Calculated properties

At the DFT-r2SCAN level, the (010) LaVOSe₂ surface (space group C2/m, #12) (3.9 Å thin film) shows a total magnetic moment per atom of 0.40 μB/atom.
At the DFT-HSE06 level, the (110) CoCu₃Al₄ surface (space group P4/mmm, #123) (4.1 Å thin film) shows a total magnetic moment per atom of 0.16 μB/atom.
According to DFT-PBEsol, the (110) Fe₂AlSi surface (space group P4/mmm, #123) (3.9 Å thin film) has a total magnetic moment per atom of 0.85 μB/atom.
According to PBEsol+SOC, Fe₄Co₃Pd (space group I4/mmm, #139) has a total magnetic moment per atom of 2.02 μB/atom.
At the HISS level, FePd₆Zn₅ (space group C2/m, #12) shows a total magnetic moment per atom of 0.32 μB/atom.
At the DFT-PBEsol level, a (101) surface slab of RuCo₄Al₅ (around 11 Å thick, {510} surface in the parent cubic setting, substitutional Ge on the outermost Al sites) shows a total magnetic moment per atom of 0.14 μB/atom.
According to DFT-PBEsol, the (101) surface of HfVAu4 (space group P4/mmm) (12.8 Å film) has a total magnetic moment per atom of 0.34 μB/atom.
According to BLYP, Ti₂Co (space group I4/mmm, #139) has a total magnetic moment per atom of 0.06 μB/atom.
According to DFT-PBEsol, the (101̄0) Rh₅Co surface (space group P3̄m1, #164) (9.2 Å thin film) has a total magnetic moment per atom of 0.33 μB/atom.
According to DFT-PBEsol, Fe₅Co₃PtNi (space group P4mm, #99) has a total magnetic moment per atom of 1.98 μB/atom.
At the DFT (LDA) level, the (110) surface of Ni (space group Fm-3m) (7.3 Å film) shows a total magnetic moment per atom of 0.65 μB/atom.
At the DFT-HSE06 level, the (100) CuTa₂O₆ surface (space group P1̄, #2) (3.6 Å thin film) (remark: not the ground state) shows a total magnetic moment per atom of 0.11 μB/atom.